## surface-hydroxylated m-HfO₂(1̄11) (2.3 OH_t and 2.3 OH_br per nm²), Hf atom (bonded to 4 I, and to O of the surface) of intact adsorbed HfI4, coverage 0.76 per nm²
r2SCAN ΔSCF on r2SCAN+rVV10 geometries results
remark: its lab check passed, but had no case like this; at best metastable, as a reacted form is lower; a bond of the surface opens; less sure for a transition metal in a compound
Hf 4f7/2 core-level shift with respect to the substrate line: 0.78 eV
initial-state Hf 4f7/2 chemical shift referenced to the substrate signal: 1.22 eV
core-hole screening contribution to the Hf 4f7/2 BE shift relative to the substrate signal: -0.44 eV

## amorphous InGaO_x (In/Ga = 1/1), In atom (neighbours O at 2.11, 2.19, 2.22, 2.26, 2.28 and 2.44 Å; nearest metal Ga at 3.13 Å), defect-free, quenched sample 4
r2SCAN ΔSCF results
remark: not checked against measurements; a learned potential made the glass
In 3d BE shift vs. mean In BE of the defect-free film: 0.51 eV

## bare Ru(0001) surface, Al atom (in AlCl2; bonded to 2 Cl, and to 3 Ru of the surface) of reacted AlCl3 (split into AlCl2 (on Ru) and Cl (on Ru)), coverage 0.99 per nm²
PBEsol ΔSCF on r2SCAN+rVV10 geometries results
remark: its lab check passed, but had no case like this; its calibration, in a metal, may not carry over; other products may be lower
Al 2p3/2 binding energy (referenced to the Fermi level, calibrated to one measured line): 72.97 eV

## tetragonal (P42/nmc) Hf0.5Zr0.5O2 with Ge on 9.38% of the cation sites, stress-free, one quasi-random Zr15Hf14Ge3O64 cell
DFT-LDA results
remark: the same calculation in r2SCAN+rVV10 missed its lab check
total energy difference with respect to the polar Pca2_1 polymorph: -26.8 meV per formula unit

## amorphous InGaZnO4 (cooled at 270 K/ps), O atom (bonded to 3 In and 1 Zn; 2.85 Å from the defect) at interstitial H (charge +1; as a hydroxyl; nearest metals In at 2.4 Å, In at 2.6 Å, Zn at 2.8 Å, Zn at 2.8 Å and Ga at 2.8 Å)
r2SCAN meta-GGA results
remark: not checked against measurements; a learned potential made the glass; without the cell's charged background, about 0.2 eV higher per unit of positive charge; with the core hole its sign may differ
O 1s binding energy shift in the initial-state approximation, relative to the O mean in the pristine film: -0.15 eV
O 1s binding energy shift without final-state effects, relative to the same atom in the absence of the defect: 0.23 eV

## gaseous WF5(OSiMe3), name: pentafluoro(trimethylsiloxo)tungsten
ωB97X-D3(BJ) results
center–ligand internuclear distance R(W–F): 1.852 Å
W–O distance: 1.804 Å
narrowest F–W–F angle: 87 °
maximum F-W-F angle: 176 °
narrowest F–W–O angle: 92 °
largest ∠F–W–O: 179 °

## MoSi2 (I4/mmm), Ni migration by the vacancy mechanism, on Mo's site, paired with a vacancy of Mo
PBEsol on r2SCAN geometries results
remark: not checked against measurements; may not be converged with the cell's size
E_b(solute–vacancy), with E_b > 0 for attraction: 0.23 eV

## unmodified (1̄11) face of monoclinic-phase ZrO₂, etch step *OH + *OH → *O + H2O(g) (H2O forming from OH and a neighbouring OH; once the site has reacted with 2 HBr), 1.33 nm² cell
rev-vdW-DF2//r2SCAN+rVV10 results
remark: not checked against measurements; other bonds change too; the initial surface may have a lower form
ΔE_r to the separated products at the best site found: 1.20 eV

## phosphosilicate glass (PSG) with P:Si = 1:8 (Si₃₂P₄O₇₄ model), reaction P=O + NH3 → P(NH2)-OH of one molecule with one P=O bond, lowest found in a search over such bonds
r2SCAN on r2SCAN+rVV10 geometries results
remark: the same calculation in r2SCAN+rVV10 missed its lab check on reaction energies; the glass is a bond-switching model
ΔE_rxn (vs. free molecule + empty glass, negative = favourable): 0.26 eV

## initially bare (110)-oriented rutile TiO₂ after replacement of 7.8 × 10¹⁴ O atoms/cm² with 2 Cl per atom removed, 1.15 nm² cell
r2SCAN+rVV10 results
remark: a rebuilt layer, which a real surface needn't reach; sensitive to the slab's thickness
ΔV_vac relative to the unmodified surface, referenced to the bulk-like potential in the slab interior: 1.34 eV

## cubic In₂O₃ (space group Ia-3) in which Hf replaces 3.12% of the In atoms (9.5×10²⁰ cm⁻³), periodic array of neutral dopants, site beside 6 O, at the undoped r2SCAN lattice, site symmetry 2, no spin-orbit coupling
HSE06 on r2SCAN geometries results
remark: not checked against measurements; another form is close in energy, and other methods may prefer it
relative band velocity at E_F (doped/undoped, with the dopant-array band-folding correction): 0.99
unfolded spectral weight at the Fermi wave vector k_F: 98 %
Hf contribution to the band at the Fermi level: 0.6 %
projected weight of the undoped band on the atom to be replaced, at the Fermi surface: 1.6 %

## reaction Ta(N(CH3)2)5* + H* → Ta(N(CH3)2)4* + HN(CH3)2* on Si-terminated TaSi2(10-12)
harmonic transition-state theory on rev-vdW-DF2 results
remark: this method missed its lab check on barriers; the saddle is only one stage's, and another may be higher; DFT didn't follow the whole path
log10 of the forward rate constant in site⁻¹ s⁻¹ at 200 °C and unit coverages: 6.6
log10 of the forward rate constant in site⁻¹ s⁻¹ at 300 °C and unit coverages: 7.6
log10 of the forward rate constant in site⁻¹ s⁻¹ at 400 °C and unit coverages: 8.3
log10 of the backward rate constant in site⁻¹ s⁻¹ at 300 °C and unit coverages: -1.7

## gas-phase ion-pair formation e⁻ + AlH2Ph → AlHPh⁺ + H⁻ + e⁻
CCSD(T)//ωB97X-D3(BJ) results
remark: not checked against measurements
thermochemical threshold E_th(0 K): 9.40 eV

## reaction MoCp(CO)* → Mo(CO)* + (Cp)* on Mo(111)
rev-vdW-DF2 results
d(Mo–C) at the transition state for the bond being cleaved: 3.34 Å
TS imaginary mode frequency with a frozen slab (absolute value): 86 cm^-1
net Bader charge of the adsorbate at the transition state: -1.53 e
ZPE(TS) − ZPE(reactant state): -0.10 eV

## pristine Si(100) in the p(2×2) asymmetric-dimer structure, recoil ejection of Si from the surface, kick 50° from the outward normal at a random open azimuth to the Si atom, which has 3 Si-Si bonds to the surface and is outermost, 1.18 nm² cell at 0 K, one trajectory after a recoil of 14.27 eV
r2SCAN molecular dynamics results
increase in potential energy at t = 100.7 fs: 6.66 eV

## dissociative attachment process e + GaO₂ → O⁻ + GaO in the gas phase
ωB97M-V//ωB97X-D3(BJ) results
remark: not checked against measurements
thermochemical threshold E_th(0 K): 1.47 eV

## Rh self-diffusion along the coincidence interface of Rh(111) with N-terminated WC-type TaN(0001), matched at 16:13 surface cells, rotated by 13.9°, TaN strained by 1.5% and 1.5%
r2SCAN meta-GGA results
remark: this method missed its lab check; an idealized interface
Rh vacancy migration energy along [1̄01]: 1.57 eV
Rh vacancy migration energy along [12̄1]: 1.57 eV

## amorphous indium gallium zinc oxide (In:Ga:Zn = 4:2:3 in atomic ratio) with interstitial hydrogen, 168-atom sample no. 4, Fermi level at the conduction band minimum, against ½H2
DD-PBE0 results
remark: a learned potential made the glass; not checked against measurements
formation energy at the most stable site in charge state +1: -1.13 eV
energy of formation at the most favourable site (charge -1, only the hydride included at -1): 0.24 eV

## c-indium(III) oxide, cadmium-on-indium substitution (Cd_{In}), in its lowest form at each charge
HSE06 hybrid DFT results
remark: not checked against measurements
change in defect formation energy at -1.5% volumetric strain under hydrostatic deformation, charge state -1, Fermi level at the VBM: 69 meV
change in defect formation energy at +1.5% volumetric strain under hydrostatic deformation, charge state -1, Fermi level at the VBM: -70 meV
ΔE_f at -2% biaxial strain in the (001) plane, lowest-energy defect orientation, q = -1, E_F = E_VBM: 34 meV
ΔE_f at +2% biaxial strain in the (001) plane, lowest-energy defect orientation, q = -1, E_F = E_VBM: -141 meV
E_form(ε = -1%) − E_form(ε = 0), uniaxial σ ∥ [110], q = -1, E_F = E_V, lowest-energy orientation: 0 meV
E_form(ε = +1%) − E_form(ε = 0), uniaxial σ ∥ [110], q = -1, E_F = E_V, lowest-energy orientation: -26 meV

## rhombohedral Zr₂Al₄C₅ (#166), r2SCAN structure
r2SCAN + Boltzmann transport with a constant mean free path results
remark: not checked against measurements
orbital magnetoresistance with the field perpendicular to the current (three-axis average, field × mean free path = 100 T nm): 1.7 %
orbital magnetoresistance with the field perpendicular to the current (three-axis average, field × mean free path = 1000 T nm): 55 %
orbital LMR at B × MFP = 100 T nm (mean of three axes): 0.68 %
orbital LMR at B × MFP = 1000 T nm (mean of three axes): 12 %

## polar orthorhombic (Pca21) ZrO2 with Gd on 12.5% of the cation sites and compensating vacancies on 3.12% of the O sites, (111) film at +2% biaxial strain, one quasi-random Zr28Gd4O62 cell
r2SCAN meta-GGA results
remark: not checked against measurements; the polar phase is strongly distorted; a more distorted form of the stress-free polar phase is lower; 4f levels left out
theoretical band gap E_g (counting any defect levels): 4.03 eV

## cubic CaAuBi, r2SCAN structure
HSE06 hybrid DFT results
remark: without dispersion, so weakly bound layers or chains may lie too far apart; its Fermi surface is small, so slight doping could change this greatly
Fermi velocity averaged over the Fermi surface: 4.78 ×10⁵ m/s

## bimolecular gas-phase exchange Si(CH₃)₄ + AlH₃ → SiH(CH₃)₃ + AlH₂(CH₃)
r2SCAN-D4//ωB97X-D3(BJ) results
remark: not checked against measurements
activation enthalpy ΔH‡ at 298 K for the singlet pathway from isolated reactants: 73.3 kJ/mol

## beta-Si3N4 (P63/m), C on Si's site, charge 0, Cs symmetry, local vibrational mode: the 3rd highest of 3, in a phonon gap
HSE06 at r2SCAN's lattice results
remark: its lab check passed, but had no case like this; may lie within the host's longitudinal optical band
harmonic vibrational frequency: 801 cm^-1

## polar orthorhombic (Pca21) Hf0.5Zr0.5O2 with Ti on 3.12% of the cation sites, stress-free, one quasi-random Zr16Hf15TiO64 cell, single domain, axis 1 the long one and 3 along the polarization as counted from fluorite
r2SCAN+rVV10 results
remark: not checked against measurements
stiffness coefficient C11: 373 GPa
stiffness coefficient C22: 397 GPa
stiffness coefficient C33: 385 GPa
stiffness coefficient C23: 125 GPa
stiffness coefficient C13: 104 GPa
stiffness coefficient C12: 141 GPa

## RhCl(CO)₂ + SiH₂Cl₂ → Rh(SiHCl₂)(CO)₂ + HCl (silylation, gas phase)
ωB97X-D3(BJ) results
r(Rh–Cl) of the reacting bond in the first reactant: 2.24 Å
Mayer's bond order for the reacting rhodium-chlorine bond in the first-listed reactant: 0.84
q(Rh) (Hirshfeld, reactant 1): 0.27 e
length of the reacting H–Si bond in the second reactant: 1.47 Å
Mayer bond order (MBO) of the reactive H–Si bond in the second reactant: 0.94

## a-HfO₂/a-SiO₂ stack, O atom (bonded to 3 Hf at 2.04 to 2.11 Å; 4.2 Å from the defect's centre; 1.6 Å into the amorphous HfO2 from the interface) at interstitial H (charge +1; 4.6 Å into the amorphous HfO2 from the interface) in a stack
PBEsol ΔSCF on HSE06 geometries results
remark: atoms' shifts narrowly missed their lab check; one small model of the interface
change in the same atom's O 1s binding energy on introducing the defect: 0.16 eV
initial-state component of the O 1s CLS vs. the same atom in the defect-free cell: 0.17 eV
final-state component of the O 1s CLS vs. the same atom in the defect-free cell: -0.01 eV

## gaseous RuHF3⁺, doublet, cation of: trifluorohydridoruthenium
ωB97X-D3(BJ) results
q_Hirshfeld(Ru): 1.09 e
q_Hirshfeld(H): 0.10 e
lowest net atomic charge on F from Hirshfeld population analysis: -0.09 e
highest Hirshfeld charge on any F atom: -0.05 e
Hirshfeld spin population ρ_spin(Ru): 0.78
Hirshfeld spin population ρ_spin(H): 0.00

## a-Al₂O₃ slab with 7.2 surface OH per nm², reaction [C6H5O]* + MoCl5 → Cl* + [C6H5O]MoCl4 at a full inhibitor layer of phenol (bound by phenol + OH* → C6H5O* + H2O; 3.6 per nm²), 1.11 nm² cell
rev-vdW-DF2//r2SCAN+rVV10 results
remark: not checked against measurements; from a constrained structure, not a true saddle; one patch of a glass that a learned potential made; the constraint may raise the top; the products lie above the transition state; the slab has a lower form
energy of the transition state with respect to the separated reactants: 0.32 eV

## reaction TiCpNCl2* → TiCpNCl* + Cl* on N/Ti-terminated TiN(100)
harmonic transition-state theory on optB88-vdW//rev-vdW-DF2 results
remark: the same calculation in rev-vdW-DF2 missed its lab check on barriers
200 °C forward rate constant, log10(k/s⁻¹): 6.2
300 °C forward rate constant, log10(k/s⁻¹): 7.2
400 °C forward rate constant, log10(k/s⁻¹): 7.9
log10 of the backward rate constant in site⁻¹ s⁻¹ at 300 °C and unit coverages: 5.4

## cubic RuAl (ruthenium aluminide) (#221), step along [1-10] on the (110) surface, unreconstructed, one layer high, from the vicinal (3 3 -1) surface with terraces 8.9 Å wide, second lowest-energy edge termination in PBEsol at midway chemical potentials, whose least coordinated atom is Ru with 7 neighbours, with 0.5 fewer Al atoms per period than the crystal and its terraces would have
r2SCAN+rVV10 on rescaled PBEsol geometries results
remark: run without spin, though a magnetic state lies lower; such dipoles came out smaller than the few measured ones
step dipole moment per repeat unit (positive when it reduces the work function): -0.013 D

## amorphous SiO2 with 4.1 Si-CH3 per nm², band of the symmetric Si-C stretch of CH3 bonded to Si (mixed with the rock of CH3 bonded to Si; motion of the slab's own bonds; one mode per cell), 1.5 nm² cell
rev-vdW-DF2 results
remark: not checked against measurements; one small patch, and a learned potential made the glass; less sure, as it couples to atoms that were held
infrared intensity I_⊥ (per cell, field perpendicular to the surface plane): 2.5 km/mol